Simulation summary

compound  space group  system  functional  remark  result
Ti6CON  P42nm  -  DFT-PBEsol  -  average DOS within approximately ±0.4 eV of the Fermi level 0.523 states/eV per atom; arithmetic mean of the Voigt and Reuss shear moduli 112.5 GPa; E_VRH 285.3 GPa; highest zone-center phonon frequency of the computed cell 696.3 1/cm; VRH Poisson's ratio 0.269
ScHf3Te8  C2/m, #12  sheet, 1-layer slab  r2SCAN+D3(BJ)  -  formation energy -0.93 eV atom⁻¹
Pd9AuSn2  P4/mmm  -  DFT (r2SCAN)  -  lattice parameter a 4.016 angstrom; length of lattice vector c 11.81 angstrom
BaNd2CoO5  Immm, #71  -  DFT-PBEsol  -  theoretical band-gap energy 0.00 eV
SrBi2O4  C2/m, #12  -  RS-DDH  -  theoretical widest gap in the density of states around EF 4.450 eV; theoretical E_gap (HOMO-LUMO) 4.450 eV
Pd8Cu3  C2/m  Zn substituting for Cu (next to 1 Cu and 11 Pd), 1 in 9  DFT (r2SCAN)  -  average DOS within approximately ±0.4 eV of the Fermi level 1.111 states/eV per atom
Cs2NH5(010) surface  Cm, #8  6.6 Å thick  hybrid DFT (HSE06)  -  conduction band minimum below the vacuum level 0.67 eV
Ba2AuCu(110) surface  Amm2, #38  9.7 Å thick  hybrid DFT (HSE06)  -  electron work function 2.33 eV
Ca2LaIn9  P4/mmm, #123  substitutional Sc impurity at the Ca site (Sc_Ca), 1 out of 4  HSE12  -  average DOS within approximately ±0.4 eV of the Fermi level 0.397 states/eV per atom
rock-salt GaTe  Fm-3m  B substituting for Te, 12.5% B  PBEsol+SOC  -  average DOS within approximately ±0.4 eV of the Fermi level 0.321 states/eV per atom
ZrNb2Pt  Ama2  -  PET-OMAD-S (machine-learned potential)  -  formation energy -0.48 eV atom⁻¹
BaAg2In2(100) surface  P4/nmm, #129  9.5 Å thick  WC  doubtful: it includes the strain energy of another functional's geometry  γ_surf 0.81 J/m2
WRu2Ni  P4/mmm, #123  -  DFT-PBEsol  -  average DOS within approximately ±0.4 eV of the Fermi level 0.709 states/eV per atom
RuB  -  (11-20) film, thickness ~7 Å, Os replacing the outermost Ru atoms  DFT (LDA)  -  electron work function 5.21 eV
HgAsP  P3m1, #156  -  DFT (LDA)  -  average DOS within approximately ±0.2 eV of the Fermi level 0.164 states/eV per atom; mean Fermi speed 6.424 10⁵ m/s
Ba2ZnAl  R3m, #160  -  PET-MAD-S 1.6 (machine-learned potential)  -  lowest zone-center optical phonon frequency (negative if imaginary) 52.67 1/cm
LuAlB2O6  R-3, #148  substitutional N impurity at the O site (N_O), 1 out of 24  r2SCAN+D3(BJ)  -  theoretical widest gap in the density of states around EF 3.788 eV; theoretical E_gap (HOMO-LUMO) 2.165 eV
B8P2As2BiSb3  Pm, #6  -  mBEEF  -  theoretical band-gap energy 0.72 eV
KBiSSe  R3m, #160  neutral missing Se atom (V_Se), 28-atom host supercell, chemical potentials taken from the elemental phases  DFT-PBEsol  -  E_f 2.10 eV
MgIn2As2(0001) surface  P6_3/mmc, #194  8.6 Å thick  DFT (r2SCAN)  -  nearest-neighbor distance averaged over all atoms 2.737 angstrom; slab thickness between the outermost nuclei 5.774 angstrom; min. internuclear distance 2.723 angstrom
Li2ZnGeS4  Pc  Bi substituting for Ge, 1 in 4  DFT (LDA)  doubtful: it includes the strain energy of another functional's geometry  energy of substitution 1.85 eV
ordered Hf0.5Zr0.5Ga  Cc, #9  substitutional Pb impurity at the Ga site (Pb_Ga) (next to 2 Ga, 3 Hf and 4 Zr), 1 out of 16  DFT-PBEsol  -  energy of substitution 1.39 eV
Sc4ZnPt7  P1, #1  close dopant pair  hybrid DFT (HSE06)  -  average DOS within approximately ±0.4 eV of the Fermi level 0.243 states/eV per atom
RbMo3S3  P63/m  K substituting for Rb, 1 in 4  DFT (r2SCAN)  -  lattice parameter a 9.046 angstrom; length of lattice vector c 4.424 angstrom; mean dopant–neighbour distance over the 12 closest atoms 3.585 angstrom; relative change in volume per atom -1.151 %
Ti3Cr2Si3  P6_3/mcm, #193  -  hybrid DFT (HSE06)  -  average DOS within approximately ±0.4 eV of the Fermi level 0.431 states/eV per atom
zircon (ZrSiO4)  -  substitutional Cd impurity at the Si site (Cd_Si), 1 out of 6  DFT (r2SCAN)  -  lattice parameter a 6.679 angstrom; length of lattice vector c 6.096 angstrom; mean dopant–neighbour distance over the 4 closest atoms 2.144 angstrom; relative change in volume per atom 3.394 %
Ta3TiMo5  Cm, #8  -  SCAN+rVV10  -  average DOS within approximately ±0.4 eV of the Fermi level 0.775 states/eV per atom
Pd4Cu5(110) surface  I4/mmm, #139  11.3 Å thick  SOGGA  -  average DOS within approximately ±0.2 eV of the Fermi level 0.660 states/eV per atom
SrY2O4  Cmcm, #63  -  hybrid DFT (HSE06)  -  formation energy -3.43 eV atom⁻¹
Ta2PtPd4(100) surface  C2/m, #12  13.3 Å thick  r2SCAN+rVV10+SOC  -  electron work function 4.55 eV
Sc2ZrZn  P4/mmm, #123  neutral Zr-on-Zn antisite defect (Zr_Zn), periodic cell with 32 atoms  DFT (r2SCAN)  -  average DOS within approximately ±0.4 eV of the Fermi level 1.157 states/eV per atom
V5Ir(010) surface  Cmmm, #65  12.5 Å thick  DFT-PBEsol  -  average DOS within approximately ±0.2 eV of the Fermi level 1.039 states/eV per atom